DFT results

r²SCAN-D4//ωB97X-D3(BJ) predicts that the gas-phase dissociative electron attachment e⁻ + AlHEt → AlEt + H⁻ (remark: not checked against measurements) has a thermochemical threshold at 0 K of 1.57 eV.
HISS + transition-state theory with r²SCAN prefactors gives oxygen vacancy in amorphous In–Ga–Zn–O (In:Ga:Zn = 2:1:3) (average over samples) (remark: a learned potential made the glass; not checked against measurements) an Arrhenius activation energy of the defect diffusivity (q = +2, 100–400 °C) of 1.56 eV.
PBE0-D3(BJ)//ωB97X-D3(BJ) gives gaseous Co(OMe)⁻ (quartet, anion of: methoxocobalt) (remark: the doublet is spin-contaminated, so the true gap may differ much) an electronic energy of the doublet relative to the quartet of 0.60 eV.
ωB97M-V//ωB97X-D3(BJ) gives CO⁺ formation by elimination of neutral FeCl2(CO)3 from gas-phase FeCl2(CO)4⁺ (remark: not checked against measurements; a ground state's spin is unsure) a ΔE of dissociation at 0 K of 5.73 eV.
transition-state theory on r²SCAN+rVV10 predicts that H2 adsorbed on a-HfO2 with chemisorbed Ru(EtCp) (OH: 6.7 nm⁻², bound through O, formed from Ru(EtCp)2 + O-H* with EtCpH released) (1.19 nm² supercell, gas pressure 10 Pa) (remark: not checked against measurements; one patch of a glass that a learned potential made; the adsorbed molecule has a nearly broken bond; the reference surface relaxed to a lower form) has a log10 of the fractional coverage of physisorbed or chemisorbed intact molecules in equilibrium with the gas at 250 °C, not counting reactions of -8.6.
B3LYP-D4/C-PCM gives aqueous-phase H3PO4-mediated hydrolysis of the Si–N linkage in hydrogen-rich nitride or polysilazane modeled as the SiH(NH2)2-NHSiH3 cluster (3 extra explicit H2O, [etchant] = 1 M, associative pathway) (remark: this method missed its lab check; probably overstates the barrier, as another protonated group would leave first; ωB97M-V's Si-N barriers are far below those from measured etch rates) a Gibbs free energy increase at 25 °C between the two points that define the ωB97M-V barrier of 52.8 kJ mol⁻¹.
DFT (r2SCAN) gives an O atom (bonded to 2 Ga and 1 Zn; 3.04 Å from the defect) at interstitial H (charge +1; as a hydroxyl; nearest metals Ga at 2.3 Å, Ga at 2.4 Å, In at 2.6 Å, Ga at 3.0 Å and Ga at 3.0 Å) in a-InGaZnO4 model prepared by cooling at 3 K/ps (remark: such values missed their lab check; a learned potential made the glass) a ¹⁷O quadrupole coupling constant (C_Q) of 5.32 MHz and an asymmetry parameter η of the electric field gradient tensor of 0.25.
transition-state theory on rev-vdW-DF2//r²SCAN+rVV10 gives (ethylcyclopentadienyl)(pyrrolyl)ruthenium adsorbed on a full inhibitor layer of bis(dimethylamino)dimethylsilane (bound by SiMe2(NMe2)2 + H* → SiC4H12N* + C2H7N; 2.1 per nm²) on amorphous SiO2 with 4.1 OH/nm² (1.45 nm² supercell, gas pressure 10 Pa) (remark: not checked against measurements; one patch of a glass that a learned potential made; the slab has a lower form; with estimated vibrations) a log10 of the fractional coverage of physisorbed or chemisorbed intact molecules in equilibrium with the gas at 250 °C, not counting reactions of -8.9.
hybrid DFT (HSE06) predicts that Cr substituting for Si in sinoite (disilicon dinitride oxide) (most favourable atomic arrangement for each defect charge) (remark: the supercell may bias an open shell's anisotropy; not checked against measurements) has a ΔE^f (q = -1, E_F = E_v, hydrostatic, ΔV/V_0 = -1.5%) of 141 meV, a ΔE^f (q = -1, E_F = E_v, hydrostatic, ΔV/V_0 = +1.5%) of -145 meV, a change in defect formation energy at -2% biaxial strain in the (001) plane for charge state -1, with the Fermi level at the VBM of 332 meV, a change in defect formation energy at +2% biaxial strain in the (001) plane for charge state -1, with the Fermi level at the VBM of -405 meV, a strain-induced shift in formation energy for charge state q = -1 with E_F at the valence band maximum, uniaxial stress along [100], ε = -1% of 97 meV and a strain-induced shift in formation energy for charge state q = -1 with E_F at the valence band maximum, uniaxial stress along [100], ε = +1% of -111 meV.
transition-state theory on rev-vdW-DF2//r²SCAN+rVV10 gives the reaction Hf(OtBu)4 → Hf(OtBu)3* + OtBu* (Hf(OtBu)4 = tetrakis(tert-butoxo)hafnium) at a full inhibitor layer of acetic acid (bound by AcOH → C2H3O2* + ½ H2; 7.6 per nm²), less one molecule per cell, on pristine Ru(0001) (1.57 nm² supercell, gas pressure 10 Pa) (remark: not checked against measurements; from a constrained structure, not a true saddle; the final products' energy is unknown; with estimated vibrations) a base-10 logarithm of the per-site net rate in s⁻¹ at 150 °C, assuming no competing reactions of -44.7, a base-10 logarithm of the per-site net rate in s⁻¹ at 250 °C, assuming no competing reactions of -37.2 and a base-10 logarithm of the per-site net rate in s⁻¹ at 350 °C, assuming no competing reactions of -32.1.
ωB97M-V//ωB97X-D3(BJ) predicts that gaseous NbF (name: niobium monofluoride) (remark: not checked against measurements; a ground state's spin is unsure) has an adiabatic EA of 0.92 eV and a vertical detachment energy (VDE) of the anion of 0.94 eV.
harmonic transition-state theory on RPBE//rev-vdW-DF2 gives the reaction Ti(CH3NCH2)* → Ti* + CH3NCH2* on Si/Ti-terminated Ti5Si3(0001) (remark: its magnetic state may differ from rev-vdW-DF2's; the program warned about an electronic state) a lg(k_rev/s⁻¹) at 300 °C, site-normalised, unit coverages of 10.8.
rev-vdW-DF2//r²SCAN+rVV10 predicts that the reaction CH3* + H* → CH4(g) (recombinative desorption) at an adatom and the nearest rest atom (Si-CH3 and Ge-H) on otherwise bare Si(111) (2×2) adatom surface (periodic surface cell, 1.54 nm²) (remark: not checked against measurements) has a reaction energy to the separated products of 0.80 eV, an energy change of reaction up to the adsorbed products of 0.71 eV and an energy cost of desorbing the gaseous product from the surface of 0.09 eV.
scalar-relativistic r²SCAN predicts that an isolated neutral Li–Mo atom pair (Φ = V/V_C, with V_C the bare-nucleus Coulomb repulsion, lowest electronic state found) (remark: not checked against measurements) has a screening function at r = 1.4 Å of 0.00488, a screening function at r = 1.5 Å of 0.00389, a screening function at r = 1.6 Å of 0.00304, a screening function at r = 1.8 Å of 0.00162, a screening function at r = 2 Å of 0.000576 and a screening function at r = 2.2 Å of -0.000184.
DFT (PBEsol) predicts that O randomly substituted for N in cubic titanium nitride (Fm-3m) (2.9 defects per 100 lattice sites, i.e. 6% of the N sublattice) has a root-mean-square displacement of atoms from their ideal lattice positions of 0.04 Å and a largest principal strain against the perfect crystal at equal volume (in any cell, uncertain by up to 2 points) of 0.2 %.
r²SCAN+rVV10 gives a surface Ni atom (bonded to 4 Si, and to Cl of the adsorbate; 0.2 Å above the adsorbate-free surface's top heavy atom) beside reacted AlMe2Cl (split into CH3AlCl (on Ni and Si) and CH3 (on Si)) on pristine NiSi(010) in the Pnma setting with b as the smallest lattice parameter (adsorbed at an areal density of 0.89/nm²) (remark: the thin slab distorts; the surface is metastable, as it has a lower form; other products may be lower) a shortest Ni–Si bond length of 2.25 Å, a largest bond length d(Ni–Si) of 2.37 Å and a d(Ni–Cl_ads) of 2.43 Å.